Formula, Case, Theory, Remark, out-of-plane electric field in the film (negative when opposite to the polarization) [MV/cm]
a shorted capacitor of polar (Pca21) Hf0.5Zr0.5O2 (111) between Ir(111) electrodes, "6 cation planes thick, ordered alloy, fcc Ir strained to fit the film, abrupt single-domain model, polarization counted from cubic fluorite, with 1/2 O added for each outermost cation at its top interface, polarized toward the top interface", TASK on r2SCAN+rVV10 geometries, not checked against measurements, 3.4
a shorted capacitor of polar (Pca21) Hf0.5Zr0.5O2 (111) between Rh(111) electrodes, "6 cation planes thick, ordered alloy, fcc Rh strained to fit the film, abrupt single-domain model, polarization counted from cubic fluorite, with 1 O removed for each outermost cation at its top interface, polarized away from the top interface", RPBE on r2SCAN+rVV10 geometries, not checked against measurements, 2.7
slab of hexagonal wurtzite Al0.67Sc0.33N(0001) in contact on both sides with the (0001) surface of short-circuited ruthenium electrodes, "10 cation layers thick, ordered alloy with zigzag minority-cation chains, hcp Ru strained to match the film, single domain, abrupt interfaces", RPBE on r2SCAN+rVV10 geometries, not checked against measurements, 1.4
"shorted FeCAP made of (001)-oriented Pca21 HfO2 and (0001)-oriented, tungsten-terminated WN electrodes", "MFM stack with abrupt interfaces, single-domain FE of 8 cation layers, NiAs-type WN strained to the FE lattice, P counted from nonpolar cubic fluorite", PBEsol on r2SCAN+rVV10 geometries, not checked against measurements; the electrode is strained by up to 6.7%, 2.7